First-principles data

DFT-HSE06 predicts that iridium at the cadmium position in zinc-blende cadmium sulfide has an emission linewidth at 300 K for electron capture by the +1 charge state of 0.38 eV.